We ran r2SCAN+rVV10 on tetrakis(dimethylamido)hafnium adsorbed on a full inhibitor layer of aniline (bound by aniline → aniline*; 1.8 per nm²), less one molecule per cell, on Pt(111) (clean surface) (1.67 nm² supercell) and found that its shortest distance from the molecule's N to the surface's Pt is 2.10 Å, its shortest distance from the molecule's Hf to the surface's Pt is 2.74 Å, its height of the precursor's Hf relative to the undisturbed layer's topmost non-H atom is -0.4 Å and its Bader net charge of the adsorbate is 0.45 e.